Computed values

I41/amd HfSiO4(101) on Im-3m Nb(110); r²SCAN+rVV10 (remark: this method missed its lab check); static permittivity of the film's bulk crystal along the normal 11.4; electronic permittivity of the film's bulk crystal along the normal 3.77
Fm-3m SrF2(110) on I41/amd Mo2N(001); r²SCAN+rVV10 (remark: this method missed its lab check); static permittivity of the film's bulk crystal along the normal 6.49; electronic permittivity of the film's bulk crystal along the normal 2.18
HfZrO4 (102) (P21) on an Au (111) (Fm-3m) substrate; r²SCAN+rVV10 (remark: this method missed its lab check); static permittivity of the film's bulk crystal along the normal 21.1; electronic permittivity of the film's bulk crystal along the normal 4.88
La2SiO5 (010) (P21/c) on a TaC (100) (Fm-3m) substrate; r²SCAN+rVV10 (remark: this method missed its lab check); static permittivity of the film's bulk crystal along the normal 14.5; electronic permittivity of the film's bulk crystal along the normal 3.65
MgF2 (110) (P42/mnm) on a TiAl (001) (P4/mmm) substrate; r²SCAN+rVV10 (remark: this method missed its lab check); static permittivity of the film's bulk crystal along the normal 5.29; electronic permittivity of the film's bulk crystal along the normal 1.96
LaAlO3 (01-12) (R-3c) on an Ir (100) (Fm-3m) substrate; r²SCAN+rVV10 (remark: this method missed its lab check); static permittivity of the film's bulk crystal along the normal 25.7; electronic permittivity of the film's bulk crystal along the normal 4.44
La2SiO5 (010) (P21/c) on a HfN (100) (Fm-3m) substrate; r²SCAN+rVV10 (remark: this method missed its lab check); static permittivity of the film's bulk crystal along the normal 14.5; electronic permittivity of the film's bulk crystal along the normal 3.65
Pnma YF3(111) on Fm-3m Rh(110); r²SCAN+rVV10 (remark: this method missed its lab check); static permittivity of the film's bulk crystal along the normal 11.2; electronic permittivity of the film's bulk crystal along the normal 2.57